Calculated properties

formula; space group; theory; remark; result
intermetallic La₃Mg₂Ga; P-3m1, trigonal; r2SCAN; -; states at the Fermi level 1.00 per eV per atom
intermetallic Ti₂Ru; I4/mmm, tetragonal; r2SCAN; -; "quadrupole coupling size (Ru) 5.12 MHz; highest NQR line (Ru) 1.54 MHz"
SrCaZn₂As₃ (strontium calcium zinc arsenide); C2/m, monoclinic; r2SCAN; -; volume 22.8 Å³ per atom
Rb2CdZn2Se4; C2/m; r2SCAN + SOC; -; "valence spin splitting 0.00 meV; valence spin splitting coefficient α 0.00 eV Å; conduction spin splitting 0.00 meV; conduction spin splitting coefficient α 0.00 eV Å"
intermetallic CaY₃Pt₄; I4/mmm, tetragonal; r2SCAN; -; "mean Bader charge (Ca) 1.36 e; mean Bader charge (Y) 1.76 e; mean Bader charge (Pt) -1.66 e"
intermetallic Rh₃Zn; C2/m, monoclinic; r2SCAN; -; calculated band gap 0.00 eV
intermetallic Y₅Zr; Amm2, orthorhombic; r2SCAN; -; "mean Bader basin volume (Y) 28.0 Å³; mean Bader basin volume (Zr) 45.6 Å³"
Ca1 Mn1 O6 Sr1 Ti1; P2₁, monoclinic; r2SCAN+U; -; "shear modulus 104 GPa; Young's modulus 263 GPa; Poisson ratio 0.27; density 4.88 g/cm³; hydrostatic bulk modulus 190 GPa; universal anisotropy index 0.12"
C₂₃H₁₄O; P-1, triclinic; r2SCAN+rVV10; -; "mean Bader basin volume (C) 10.5 Å³; mean Bader basin volume (H) 6.6 Å³; mean Bader basin volume (O) 17.4 Å³"
intermetallic Zr₂Pt₂In; P4₂/mnm, tetragonal; r2SCAN; -; volume 19.4 Å³ per atom
FeCoAs (iron cobalt arsenide); F-43m, cubic; r2SCAN; -; volume 13.8 Å³ per atom
intermetallic AuSn₂Bi; Cmcm, orthorhombic; r2SCAN+rVV10; -; "elastic constant (C44) 22.4 GPa; elastic constant (C55) 11.2 GPa; elastic constant (C66) 1.1 GPa"
intermetallic Mg₂GaSn; P4/mmm, tetragonal; r2SCAN; -; "plasma frequency 8.63 eV; rms Fermi velocity 13.2 ×10⁵ m/s; resistivity times mean free path 9.12 ×10⁻¹⁶ Ω m²; lowest plasma frequency 8.40 eV; highest plasma frequency 8.73 eV; resistivity times mean free path along best axis 9.05 ×10⁻¹⁶ Ω m²"
Be1 K1 Sb1 Se3; P2₁/m, monoclinic; r2SCAN+rVV10 shifted to the HSE06 gap; -; "calculated onset above band gap 0.21 eV; onset of direct absorption at 10 per μm 2.65 eV; direct absorption at 589 nm 0.00 per μm; efficiency of an ideal solar cell 0.5 μm thick by direct absorption 15.1 %"
intermetallic Ba₂Mg₆Zn; C2/m, monoclinic; r2SCAN; -; "states at the Fermi level per eV per atom of its element (Ba 5d) 1.12; states at the Fermi level per eV per atom of its element (Zn 3d) 0.004"
La6SbP2S3; C2/m; r2SCAN+rVV10; -; "band centre from the Fermi level (filled shells, Sb 5p) -2.27 eV; electrons per atom (filled shells, P 3p) 3.8; band centre from the Fermi level (filled shells, P 3p) -2.60 eV; electrons per atom (filled shells, S 3p) 4.6; band centre from the Fermi level (filled shells, S 3p) -4.41 eV"
intermetallic Y₄RuRh₂; I4/mmm, tetragonal; r2SCAN; -; calculated band gap 0.00 eV
Li₂PtP₂ (lithium platinum phosphide); P4/mbm, tetragonal; r2SCAN; -; "states at the Fermi level per eV per atom of its element (Pt 5d) 0.34; states at the Fermi level per eV per atom of its element (P 3p) 0.27"
Zr3Fe3CuGe2; P-62m; r2SCAN; metallic, and in good metals electrons carry most of the heat; "bulk over shear modulus 1.87; longitudinal sound speed 5.63 km/s; transverse sound speed 3.15 km/s; mean sound speed 3.50 km/s; Debye temperature 412 K; minimum lattice thermal conductivity 1.0 W/(m K)"
C14H11ClN2OS; P-1; r2SCAN+rVV10 shifted to the HSE06 gap; -; "refractive index at long wavelengths 1.85; electronic permittivity 3.42; refractive index at 589 nm 1.91; birefringence at long wavelengths 0.290; birefringence at 589 nm 0.332; Abbe number 18"
Li2DyNpO6; R-3; r2SCAN; -; "hole mass (in the ab plane) 3.2 m_e; hole mass (along c) 3.6 m_e"
RuB₄ (ruthenium boride); Pmmn, orthorhombic; r2SCAN; -; resistivity times mean free path along worst axis 89.9 ×10⁻¹⁶ Ω m²
intermetallic Ba₃InAlSn₂; Imm2, orthorhombic; r2SCAN; -; "elastic constant (C11) 75.7 GPa; elastic constant (C12) 15.4 GPa; elastic constant (C13) 17.7 GPa; elastic constant (C22) 54.7 GPa; elastic constant (C23) 18.2 GPa; elastic constant (C33) 62.7 GPa"
Nb₅Se₈ (niobium selenide); C2/m, monoclinic; HSE06; -; calculated band gap 0.00 eV